Computed values

* C diffusion along the Σ11 symmetric tilt grain boundary of fcc Rh with boundary plane (113) and tilt axis [1-10]: RPBE (remark: the same calculation in r2SCAN missed its lab check) migration barrier of the interstitial C (along [1-10]) 1.11 eV, migration barrier of the interstitial C (along [33-2]) 1.23 eV
* intergranular diffusion of carbon along the Σ5(210)[001] symmetrical tilt boundary of bcc niobium: GGA-PBEsol (remark: the same calculation in r2SCAN missed its lab check) migration barrier of the interstitial C (along [001]) 1.54 eV, migration barrier of the interstitial C (along [1-20]) 2.17 eV